Ba3SnN [P63/mmc], (10-11) surface by r2SCAN meta-GGA -> surface energy 0.46 J/m2
PrRh2Ge2 [I4/mmm], (103) surface by r2SCAN meta-GGA -> surface energy 1.28 J/m2
Ti3V3Ge5 [C2/m], (001) surface by r2SCAN meta-GGA -> surface energy 1.77 J/m2
CrHg11Mg4S16 [No. 121], (321) facet by r²SCAN+rVV10 -> surface energy 0.53 J/m2
ZnYCsTe3 [No. 63], (011) facet by r²SCAN+rVV10 -> surface energy 0.40 J/m2
AlSiTe3 [No. 162], (10-13) facet by r2SCAN meta-GGA -> surface energy 0.12 J/m2
IrSi29N40 [No. 1], (001) facet by r2SCAN meta-GGA -> surface energy 2.35 J/m2
Pt4KGe2 [No. 136], (211) facet by r²SCAN+rVV10 -> surface energy 1.17 J/m2
Cu7Ge3 [No. 12], (001) facet by r2SCAN meta-GGA -> surface energy 0.91 J/m2
Sn2NbSb(PO4)6 [R3], (10-14) surface by r2SCAN meta-GGA (remark: may be polar) -> surface energy 1.40 J/m2
AgZn2InTe4 [I-4], (110) surface by r2SCAN meta-GGA -> surface energy 0.37 J/m2
Ta11V4 [P42/mnm], (111) surface by r2SCAN meta-GGA -> surface energy 2.78 J/m2
Au3Pd2Ba [No. 191], (11-20) facet by r2SCAN meta-GGA -> surface energy 1.05 J/m2
Mg3Ca4 [No. 139], (107) facet by r2SCAN meta-GGA -> surface energy 0.61 J/m2
ordered BiTe0.5S2.5 [No. 63], (011) facet by r²SCAN+rVV10 (remark: perhaps lowered by a distortion) -> surface energy 0.24 J/m2
In31PdTe16Se32 [No. 1], (10-1) facet by r²SCAN+rVV10 -> surface energy 0.43 J/m2
NbRuO4 [No. 65], (310) facet by r²SCAN+rVV10 -> surface energy 1.37 J/m2
GaFe15Ge4 [No. 123], (111) facet by r2SCAN meta-GGA -> surface energy 2.10 J/m2
Tl2Pd2Sr [No. 62], (101) facet by r2SCAN meta-GGA -> surface energy 0.69 J/m2
ordered W0.5Mo0.5 [No. 227], (331) facet by r2SCAN meta-GGA -> surface energy 3.47 J/m2
ZnNi3 [No. 139], (110) facet by r2SCAN meta-GGA -> surface energy 2.16 J/m2
V47AuN24 [No. 8], (11-1) facet by r2SCAN meta-GGA -> surface energy 2.47 J/m2
Zr3Ca4O10 [No. 61], (001) facet by r2SCAN meta-GGA -> surface energy 0.97 J/m2
NiTiSb [No. 216], (110) facet by r²SCAN+rVV10 -> surface energy 1.35 J/m2
Al3Fe7 [No. 12], (11-2) facet by r2SCAN meta-GGA -> surface energy 2.06 J/m2
Au8Zn2Sb [C2/m], (51-1) surface by r2SCAN meta-GGA -> surface energy 0.72 J/m2
ZnNi3Ca3 [No. 63], (021) facet, ISPIN = 1 by r²SCAN+rVV10 -> surface energy 0.94 J/m2
Sc4GeSe3 [No. 139], (100) facet by r2SCAN meta-GGA -> surface energy 0.61 J/m2
ScCu16Gd15O48 [No. 146], (10-14) facet by r2SCAN meta-GGA -> surface energy 1.19 J/m2
Mg3ScO4 [Pm-3m], (211) surface by r2SCAN meta-GGA -> surface energy 0.32 J/m2
Ni3Cu [Pm-3m], (110) surface by r2SCAN meta-GGA -> surface energy 2.33 J/m2
Ag2Te2Se [R-3m], (20-1) surface by r²SCAN+rVV10 -> surface energy 0.38 J/m2